First-principles data

| formula | system | theory | remark | result |
|---|---|---|---|---|
| layered hexagonal Al₀.₇₅Sc₀.₂₅N (layers constrained to be planar) co-doped with 8.33% Hf on the cation sublattice and 8.33% C on the anion sublattice | zero stress, one Al₃₂Sc₁₂Hf₄C₄N₄₄ special quasirandom structure (SQS) | HSE06 on r²SCAN+rVV10 geometries | not checked against measurements | VBM position with the wurtzite VBM as zero, anion-aligned 0.81 eV; LUMO level relative to the wurtzite phase's LUMO, aligned at the anions -0.40 eV |
| unsupported (112) nanosheet comprising 6 cationic layers of t-Hf₀.₅Zr₀.₅O₂ (P42/nmc) | orientation given in the axes of a 3.6 × 3.6 × 5.2 Å cell, Hf planes alternating with Zr planes, both faces clean | r²SCAN+rVV10 | not checked against measurements; the film left that phase as it relaxed, and what it became depends on the search | slab energy in excess of the bulk crystal divided by the total area of both surfaces 1.804 J/m²; total energy relative to the bulk m-phase (P21/c) 783.1 meV per cation; absolute value of the vacuum-level discontinuity across the film 0.00 eV |
| clean tungsten (110) surface | reaction [C3H8N]* + HfCp(NMe2)3 → NMe2* + [C3H8N]Hf(C5H5)(NMe2)2* (HfCp(NMe2)3 = (cyclopentadienyl)tris(dimethylamido)hafnium) at a full inhibitor layer of trimethylamine (bound by NMe3 → C3H8N* + ½ H2; 3.4 per nm²), 1.48 nm² surface unit cell | rev-vdW-DF2//r²SCAN+rVV10 | not checked against measurements; from a constrained structure, not a true saddle | TS energy relative to separated reactants 2.77 eV; ETS − EIS, with the adsorbed state as initial state (IS) 3.40 eV |
| chlorine substituting for oxygen in amorphous indium zinc oxide with In:Zn = 1:3 | EF at the CBM, chemical potentials referenced to ½Cl₂ and ½O₂ | r²SCAN | a learned potential made the glass; not checked against measurements; the sites that gave a value needn't be typical; some sites trap no further electrons; some of its traps are shallow in r2SCAN, and may ionise in a larger cell | formation energy standard deviation among defect sites, charge -1 0.83 eV |